polar orthorhombic hafnium(IV) oxide (space group Pca21, no. 29), Al–Ti complex (AlHf–TiHf), most stable geometry for each charge state
functional: DD-r2SCAN
remark: not checked against measurements
lowest principal value of the elastic dipole (positive if it expands the crystal) (charge -1, Fermi level at the valence band top): -16.6 eV
middle principal value of the elastic dipole (positive if it expands the crystal) (charge -1, Fermi level at the valence band top): -5.7 eV
highest principal value of the elastic dipole (positive if it expands the crystal) (charge -1, Fermi level at the valence band top): -0.3 eV

conversion of HF and AlCl2(AsH2)(H2O) to AsH3 and AlFCl2(H2O) in an aqueous medium, undissociated species, c = 1 mol/L, pure H2O as implicit solvent only
functional: ωB97M-V/SMD//B3LYP-D4
remark: checked against only a few measurements; the continuum hydrates HF too weakly
Gibbs energy of reaction at 25 °C: -132.5 kJ/mol
electronic energy of reaction: -123.8 kJ/mol

cubic diamond (carbon), Cd on a lattice site (CdC), spin state with total moment 1 μB for defect charge -1 and 0 μB for defect charge -2
functional: HISS
remark: such values missed their lab check
vertical emission energy if radiative (electron capture at charge -1): 2.07 eV
vertical photoionization energy (electron release from charge -2): 2.30 eV
vertical emission energy if radiative (hole capture at charge -2): 3.72 eV
vertical photoionization energy (hole release from charge -1): 3.95 eV

rutile-based superlattice of TiO2 and HfO2 layered parallel to the (101) plane, 1 and 3 cation planes in turn, stress-free, space group Pc, the ideal rutile cell's axes, single domain at 0 K and fixed strain
functional: r2SCAN+rVV10 with PBEsol's Born charges and ε∞
remark: this method missed its lab check; the cell is polar, so this may be a frozen ferroelectric's response; undoped rutile TiO2 comes out much too soft
lowest principal static permittivity: 28.1
middle principal static permittivity: 33.8
highest principal static permittivity: 35.0

RuCl2(CO)3 on the (0001) surface of ruthenium precovered with 7.9 oxygen atoms per nm², lateral cell area: 1.02 nm²
functional: rev-vdW-DF2
remark: this method missed its lab check on clean surfaces; an adsorbed state may be short-lived; it may split as it lands
change in adsorption energy from the clean surface (positive if weaker): 1.98 eV

gas-phase addition MoO2Br2 + SiH3N(CH3)2 → MoO(N(CH3)2)(SiH3O)Br2
functional: transition-state theory with Eckart tunneling on PBE0-D3(BJ)//ωB97X-D3(BJ)
remark: not checked against measurements; may be far slower at low pressure
log10 of the rate constant in cm³ molecule⁻¹ s⁻¹ (100 °C, high-pressure limit): -18.7
log10 of the rate constant in cm³ molecule⁻¹ s⁻¹ (200 °C, high-pressure limit): -18.2
log10 of the rate constant in cm³ molecule⁻¹ s⁻¹ (300 °C, high-pressure limit): -17.9
log10 of the rate constant in cm³ molecule⁻¹ s⁻¹ (400 °C, high-pressure limit): -17.7

tantalum disilicide (space group P6222, no. 180), one C atom captured by the Si monovacancy, C coordinated by 5 Si and 5 Ta, vacancy formation energy included, C from CH4 releasing H2, removed Si referenced to elemental Si
functional: RPBE on rescaled r2SCAN geometries
remark: not checked against measurements
solution energy (without zero-point energy): 4.71 eV
solution energy (with zero-point energy from r2SCAN): 4.11 eV

amorphous gallium-zinc oxide (2:1 Ga:Zn), O atom (bonded to 1 Ga and 3 Zn; 2.47 Å from the defect) at an O vacancy (charge 0; the missing O was bonded to 2 Ga and 1 Zn; nearest metals Zn at 1.6 Å, Ga at 1.7 Å, Ga at 2.4 Å, Ga at 3.1 Å and Ga at 3.2 Å)
functional: DFT-r2SCAN
remark: such values missed their lab check; a learned potential made the glass
quadrupole coupling C_Q of ¹⁷O: -3.10 MHz
field-gradient asymmetry η: 0.38

diffusive transport of arsenic along the Rh(111)/TiN(111) coincidence interface (TiN terminated by Ti), 16:13 coincidence cell, rotation angle 13.9°, TiN strained by -0.4% and -0.4%
functional: DFT-r2SCAN
remark: this method missed its lab check; an idealized interface
segregation energy from its most stable site in bulk Rh (negative if bound): -0.21 eV

bare Pd(111) slab, surface Pd atom (bonded to 9 Pd, and to O of the adsorbate; 0.1 Å above the adsorbate-free surface's top heavy atom; one of 3 alike) beside intact adsorbed RuO4, adsorbate coverage of 0.95 per nm²
functional: r2SCAN on r2SCAN+rVV10 geometries
Bader charge of Pd (ground state): 0.17 e
Bader charge of Pd (with the core hole, counting its charge): 0.30 e

rhombohedral dibismuth tritelluride, N incorporated on the Te sublattice (NTe), occupying the 6c position, with site-to-neighbor distances to 3 Bi and 2 Te averaging 3.36 Å
functional: DD-RSH-CAM
remark: this method missed its lab check
highest stable charge: 0.00 e
lowest stable charge: -1 e

hafnium(IV) silicate (space group I41/amd, no. 141), La–vacancy complex (LaHf–VO), most stable geometry for each charge state
functional: DD-r2SCAN
remark: the supercell may bias an open shell's anisotropy; not checked against measurements
lowest principal value of the elastic dipole (positive if it expands the crystal) (charge -2, Fermi level at the valence band top): 14.9 eV
middle principal value of the elastic dipole (positive if it expands the crystal) (charge -2, Fermi level at the valence band top): 24.6 eV
highest principal value of the elastic dipole (positive if it expands the crystal) (charge -2, Fermi level at the valence band top): 30.1 eV